Simulation summary

Y2AlN3 (Immm) (+0.8% isotropic strain within the (010) plane) was studied in r2SCAN meta-GGA, where its energy relative to the unstrained cell equals 1.984 meV/atom and its mean in-plane stress, positive in tension equals 2.969 GPa.
Within SevenNet-0 (machine-learned potential), scheelite-type BaMoO4 (I41/a) (+2.4% uniaxial strain along [100]) is found to have an energy relative to the unstrained cell of 1.420 meV/atom and a uniaxial stress, positive in tension of 1.102 GPa.
γ-GaSe (R3m) (+1% uniaxial strain along [1-100]) was studied in SevenNet-l3i5+D3(BJ) (machine-learned potential), where its energy relative to the unstrained cell equals 0.514 meV/atom and its uniaxial stress, positive in tension equals 0.671 GPa.
MgZrZn (P4/nmm) (+2.4% isotropic strain within the (001) plane) was studied in DFT (PBEsol) (remark: doubtful), where its energy relative to the unstrained cell equals 6.673 meV/atom.